DFT results

1. Mg3RhCu2In3 (P-62m): PBEsol (remark: without LO-TO splitting) highest zone-center phonon frequency 281 cm⁻¹
2. V4MnAl (P4/mmm): PET-OMat-S (machine-learned potential) (remark: without LO-TO splitting) highest zone-center phonon frequency 337 cm⁻¹
3. tetragonal GaAlBi<sub>2</sub> (I-42d): PET-OMat-S (machine-learned potential) (remark: without LO-TO splitting) highest zone-center phonon frequency 269 cm⁻¹
4. tetragonal Zr<sub>4</sub>PtCu (P4/mmm): PBEsol (remark: without LO-TO splitting) highest zone-center phonon frequency 227 cm⁻¹